Computed values

At the DD-r2SCAN + one-dimensional multiphonon theory with HSE06 coupling level, C_Si-Cl_i in diamond cubic elemental silicon (total magnetic moment 0 μB for q = +1 and 1 μB for q = 0) (remark: from an extrapolated curve; near or past the s-wave limit, so it only shows fast capture; such values missed their lab check badly, and real capture can be far faster) shows a σn(T = 300 K) for direct multiphonon capture of an electron at a defect of charge +1 of 3.5e-13 cm².
At the rev-vdW-DF2 level, the HCHO* → CH2* + O* step on the (0001) facet of Ru precovered with 1.3 DMBD per nm² (1.59 nm² cell, dmbd: 2,3-dimethylbutadiene) (remark: this method missed its lab check on clean surfaces' barriers; any barrier to entering the layer is left out) shows an ETS relative to the gas-phase reactant of -0.56 eV.
At the LDA level, monoclinic (P21/c) HfO2 with La on 6.25% of the cation sites and Nb on 6.25% of the cation sites (clamped to the polar phase's (001) plane at +2% biaxial strain, in its own lowest orientation, one quasi-random Hf28La2Nb2O64 cell) (remark: not checked against measurements) shows a relative energy (polar Pca2_1 film = 0) of -59.7 meV per formula unit.
At the LDA level, zincblende Al0.75Sc0.25N with 2.08% of the anion sites occupied by P (zero pressure, one Al36Sc12PN47 SQS) (remark: not checked against measurements) shows a relative energy with respect to the wurtzite phase of 97.4 meV per formula unit.
At the r2SCAN on HSE06 geometries level, C on O's site next to Mg on Al's site in alpha-Al2O3 [R-3c] (charge 0, spin 1/2, about C1 symmetry, nucleus: O with 4 Al at 1.83 to 1.98 Å, 2.5 Å from the atom with the most spin) shows a ¹⁷O quadrupole coupling constant of 2.51 MHz and a Voronoi spin population of the atom of 0.059 electrons.
According to LDA on r2SCAN+rVV10 geometries, Mg impurity replacing Hf at the 180° DW on (100) in the polar o-phase (Pca2_1) of HfO2 (tetragonal mode preserved across the wall, polar layers in registry, charge state -2, defect at (0, 0, 0) in the nonpolar parent cell, one defect per 51 Å² of wall, wall motion with O remaining inside its cation tetrahedron) (remark: not checked against measurements; depends on the cell's width) has a clean-wall barrier for an equal wall area of 0.316 eV.
At the r2SCAN+rVV10//rev-vdW-DF2 level, Mo(PF3)6(a) → Mo(PF3)5(a) + PF3(a) on iodine-precovered molybdenum (110) at 3.4 I nm⁻² (lateral cell area: 1.75 nm²) (remark: the same calculation in rev-vdW-DF2 missed its lab check on clean surfaces' barriers; the barrier may be too high, as the path starts above the reactants' lowest state; only an estimate, as no saddle converged; it binds differently on the clean surface; the clean surface's cell may differ in width; the clean surface's value is doubtful) shows a TS energy shift, covered minus clean surface, gas-referenced of 0.87 eV.
According to HSE06 on r2SCAN geometries, a Ga atom (bonded to 5 O; to 4 O without the defect; 3.33 Å from the defect) at an O vacancy (charge +2; the missing O was bonded to 2 In and 1 Ga; nearest metals In at 2.3 Å, In at 2.4 Å, Ga at 3.3 Å, In at 3.4 Å and In at 3.6 Å) in amorphous In-Ga oxide (In:Ga = 1:1) (remark: such values missed their lab check; a learned potential made the glass) has a ⁷¹Ga C_Q of 29.7 MHz.
At the RPBE level, a Si dangling bond (backed by three O) near the interface of SiO2 on Si0.75Ge0.25(001) strained to Si (3.6 Å into the amorphous SiO2 from interface 2, total charge 0, reaction: Si-H + H2S → Si-SH + H2) (remark: one path at one site in one model; the products have a lower arrangement; not checked against measurements) shows an energy of the final state with respect to the neutral passivated site alone and a free H2S molecule of 0.50 eV.
At the rev-vdW-DF2 level, a stack of two identically oriented WS2 monolayers gliding from the AbA BcB to the AbA CaC arrangement (under 0.5 GPa of vertical compressive stress, atomic planes lettered upward, capitals mark anions) (remark: not checked against measurements) shows an ideal interlayer shear strength of 583 MPa.
According to r2SCAN+rVV10//rev-vdW-DF2, the reaction Si3H8* → SiH3SiH2* + SiH3* on Ni-terminated δ-Ni2Si(100) (axes b < a < c) precovered with 13.4 Si per nm² (1.05 nm² cell) (remark: the same calculation in rev-vdW-DF2 missed its lab check on clean surfaces' barriers; the surface itself rearranges) has an activation energy from the adsorbed reactant of 0.53 eV, a reverse barrier height, Eb,rev, from products at infinite separation on the surface of 2.57 eV and an ETS relative to the gas-phase reactant of -0.06 eV.
At the r2SCAN-D4//ωB97X-D3(BJ) level, gaseous Mo((CH3)3CNH)I3 (remark: the singlet is spin-contaminated, so the true gap may be twice this) shows a S–T gap (E_singlet − E_triplet) of 35.7 kJ/mol.
At the harmonic transition-state theory on rev-vdW-DF2 level, the reaction Hf(NH3)CpCl* → Hf(HCl)(NH2)(Cp)* on Hf/N-terminated HfN(100) (remark: this method missed its lab check on barriers; only an estimate, as no saddle converged; a reactant or product has no intact minimum) shows a base-10 logarithm of the forward reaction rate constant in s⁻¹ at 200 °C of -3.6, a base-10 logarithm of the forward reaction rate constant in s⁻¹ at 300 °C of -0.4 and a base-10 logarithm of the forward reaction rate constant in s⁻¹ at 400 °C of 1.8.
According to ωB97M-V//ωB97X-D3(BJ), gaseous NbCl5(PMe3) (name: pentachloro(trimethylphosphine)niobium) has a Cl 3p AO contribution to the ionized MO (vertical ionization) of 38 %, a P 3p AO contribution to the ionized MO (vertical ionization) of 35 %, a C 2p AO contribution to the ionized MO (vertical ionization) of 8 %, a Nb 4d AO contribution to the ionized MO (vertical ionization) of 6 %, a P 3s AO contribution to the ionized MO (vertical ionization) of 6 % and a H 1s AO contribution to the ionized MO (vertical ionization) of 5 %.
According to r2SCAN on r2SCAN+rVV10 geometries, a C atom (bonded to 3 H and C) of intact adsorbed HNEtMe on pristine copper (111) substrate (θ = 1.14 nm⁻²) (remark: the hole is probably overscreened in this small cell) has a final-state partial charge on C from Bader analysis, including the charge of the core hole of -1.11 e and an adsorbate's uptake of Bader electrons in response to core ionisation (overstates the charge transfer) of 0.34.
According to transition-state theory with Eckart tunneling on PBE0-D3(BJ)//ωB97X-D3(BJ), the gas-phase protolysis Ir(EtCp)(CO)2 + CH3OH → Ir(CH3O)(CO)2 + EtCpH (EtCpH: 1-ethylcyclopentadiene) (remark: the same calculation in ωB97M-V missed its lab check on rates; part of the path wasn't followed, so the barrier may be higher) has a log₁₀ of the second-order rate constant (cm³ molecule⁻¹ s⁻¹) in the infinite-pressure limit at 100 °C of -30.4, a log₁₀ of the second-order rate constant (cm³ molecule⁻¹ s⁻¹) in the infinite-pressure limit at 200 °C of -25.7, a log₁₀ of the second-order rate constant (cm³ molecule⁻¹ s⁻¹) in the infinite-pressure limit at 300 °C of -23.1 and a log₁₀ of the second-order rate constant (cm³ molecule⁻¹ s⁻¹) in the infinite-pressure limit at 400 °C of -21.7.